Computed values

PBEsol ΔSCF on r2SCAN geometries predicts that a defect pair of magnesium on the silicon site and sulfur on the carbon site in 4H-silicon carbide (4H polytype, charge 0, on the Si site with 4 C at 1.88 to 1.89 Å and the C site with 4 Si at 1.89 Å, atom: Mg with 4 C at 2.03 to 2.60 Å and 1 S at 2.34 Å, part of the defect) (remark: such values missed their lab check, which had only other elements; the frozen core may make Mg's shifts 10 to 20% too large) has a Mg 2p XPS chemical shift vs. Mg on the Si site (q = -2) of 1.13 eV.
HSE06 ΔSCF on r2SCAN geometries predicts that As on Ga's site next to Mg on Ga's site in zinc-blende GaAs (space group F-43m) (charge -1, atom: Mg with 4 As at 2.53 to 2.55 Å, part of the defect) (remark: such values missed their lab check, which had only other elements; one k-point can split like atoms by about 0.3 eV; the frozen core may make Mg's shifts 10 to 20% too large) has a Mg 2p XPS chemical shift vs. Mg on the Ga site (q = -1) of 0.12 eV.